First-principles data

BaSr3Ag8As8 (I4/mmm) by PBE -> density 6.712 g/cm³, mean distance to the nearest neighbour 2.831 Å, lattice constant a 6.278 Å, lattice constant c 23.39 Å, mean distance from Ba to its 16 nearest neighbours 3.561 Å, mean distance from Sr to its 16 nearest neighbours 3.530 Å
Ga4P3N (P-43m) by PBEsol -> density 4.548 g/cm³, mean distance to the nearest neighbour 2.154 Å, lattice constant a 5.203 Å, mean distance from P to its 4 nearest neighbours 2.329 Å, mean distance from N to its 4 nearest neighbours 2.049 Å
HfZrN2 (P4/mmm) by PBEsol -> density 10.66 g/cm³, mean distance to the nearest neighbour 2.263 Å, mean distance from Hf to its 6 nearest neighbours 2.263 Å, mean distance from Zr to its 6 nearest neighbours 2.263 Å
Al6Ga3In2ScP12 (P1, No. 1) by LDA -> density 3.348 g/cm³, mean distance to the nearest neighbour 2.361 Å, lattice constant a 7.492 Å, lattice constant b 7.803 Å, lattice constant c 10.05 Å, mean distance from In to its 4 nearest neighbours 2.495 Å
Pd2NiCo (P2/m, No. 10) by PBEsol -> density 10.78 g/cm³, mean distance to the nearest neighbour 2.592 Å, mean distance from Co to its 12 nearest neighbours 2.621 Å, mean distance from Ni to its 12 nearest neighbours 2.621 Å
ordered MgSn2.5Ge0.5O4 (Pm, No. 6) by PBEsol -> density 5.881 g/cm³, mean distance to the nearest neighbour 2.072 Å, lattice constant a 4.346 Å, lattice constant b 3.962 Å, lattice constant c 13.96 Å, β of the conventional cell 98.20 °
Ni2BiAsP2 (P21) by PBEsol -> density 8.028 g/cm³, mean distance to the nearest neighbour 2.318 Å, lattice constant a 5.741 Å, lattice constant b 5.802 Å, lattice constant c 5.765 Å, β of the conventional cell 93.62 °
ordered Sc0.375Ga0.125Al0.5N (R-3m, No. 166) by PBE -> density 4.501 g/cm³, mean distance to the nearest neighbour 2.103 Å, lattice constant a 6.049 Å, lattice constant c 14.83 Å, mean distance from Sc to its 6 nearest neighbours 2.204 Å, mean distance from Ga to its 6 nearest neighbours 2.179 Å